DFT results

DFT (r2SCAN) run on In3N5Sc2 (space group Imm2, #44) finished: ε(0) = 12.0
SevenNet-l3i5 (machine-learned potential) run on Co2Ni3RhSc6 (space group Immm, #71) finished: bulk modulus K = 122 GPa
RS-DDH run on Pb3Se4Sr (space group Cmmm, #65) finished: calculated Eg (direct) = 1.101 eV
PET-OMAD-S (machine-learned potential) run on Ge2La6S3Se (space group C2, #5) finished: volume per atom = 27.0 Å^3/atom
hybrid DFT (HSE06) run on C4Nb3Ti (space group Cmmm, #65) finished: enthalpy of formation = -0.80 eV atom⁻¹
DFT (LDA) run on Ti3Pt2Ga (space group P4/mmm) (remark: without LO-TO splitting) finished: highest phonon wavenumber at q = 0 (without LO–TO splitting) = 301 cm^-1
DFT-PBEsol run on LaO6PtSb (space group P312, #149), (0001) plane strained biaxially by -0.8% finished: volume per atom = 13.7 Å^3/atom
DFT (LDA) run on BaO3Pd (space group Pm-3m, #221) (remark: doubtful: it includes the strain energy of another functional's geometry) finished: energy per atom referenced to the P63mc structure = 122.9 meV per atom
r2SCAN+D3(BJ)-ATM run on AsBe4Na4P3 (space group I4mm, #107) finished: electron band mass = 0.44 m_0
N12-SX run on Ge2Hf2NiPt (space group P-4m2, #115) finished: calculated energy band gap = 0.48 eV
DFT-PBEsol run on CdZn3Se3Te (space group Cm) finished: harmonic mean of the directional hole effective masses = 0.187 m_0, Hill-averaged shear modulus GH = 21.95 GPa, E_VRH = 58.13 GPa, Poisson's ratio νH in the Hill approximation = 0.324, longitudinal acoustic velocity (polycrystalline average) = 3.893 km s⁻¹
DFT-PBEsol run on Fe4PdV (space group F-43m, #216), same cell size and shape as NbFe4Pd (remark: doubtful) finished: frequency of the lowest Γ-point optical mode (negative values denote imaginary frequencies) = 138.2 cm^-1